Simulation summary

Task: estimate the DD-r2SCANH result for neutral arsenic on the aluminum site (site 1 of 2) in ordered Ga0.75Al0.25P0.375As0.625 (space group Pm) (supercell of 32 atoms) (remark: doubtful).
Answer: calculated largest gap near EF 0.358 eV

Q: What does PBEsol give for a neutral lanthanum vacancy in La2Rh3PtP4 (space group C222) (pure-element reservoirs, 30-atom supercell)?
A: The ΔEf is 5.22 eV.

Q: What does PBEsol give for Pd4S (space group P-42_1c)?
A: The formation enthalpy is -0.23 eV per atom.
In the lab, Pd4S (P-421c) shows a formation enthalpy of -67 kJ/mol (298 K).

Q: What does PBEsol give for a neutral copper vacancy in ScCuIn (space group P6_3/mmc) (supercell of 36 atoms)?
A: The DOS near EF (about ±0.4 eV) is 0.710 states/eV per atom.

Task: estimate the r2SCAN+rVV10 result for bismuth replacing lead in Na2CdPbO4 (space group P2/m) (1 out of 4).
Answer: calculated largest gap near EF 0.837 eV and calculated energy gap between occupied and unoccupied states 0.000 eV

Q: What does GW (G0W0 from r2SCAN) give for nitrogen replacing selenium in AgIn5S4Se4 (space group P-42m) (1 out of 8) (remark: doubtful: the step to a band edge, which was taken from another method's bands, may not hold here)?
A: The calculated largest gap near EF is 0.756 eV and the calculated energy gap between occupied and unoccupied states is 0.756 eV.

Q: What does HSE06 give for Y2Co2Ga (space group Cmmm)?
A: The calculated energy gap is 0.00 eV.

Task: estimate the HSE06 result for the (110) surface of AuZn2Ga (space group P4/mmm) (12.3 Å film).
Answer: DOS near EF (about ±0.2 eV) 0.216 states/eV per atom